According to BEEF-vdW, on RPBE's structures, Zr3B4(001) surface (Immm) has a ΔE_CO* (BEEF-vdW) of -3.21 eV.
According to BEEF-vdW, on RPBE's structures, Mo2CoB2(112) surface (Immm) has a ΔE_CO* (BEEF-vdW) of -1.66 eV.
According to BEEF-vdW, on RPBE's structures, the (001) surface of ZrTiNi2 (Amm2) (slab: large) has a ΔE_CO* (BEEF-vdW) of -1.94 eV.
According to BEEF-vdW, on RPBE's structures, the (31-1) surface of Zr4BN2 (C2/m) (slab: large) has a ΔE_CO* (BEEF-vdW) of -3.11 eV.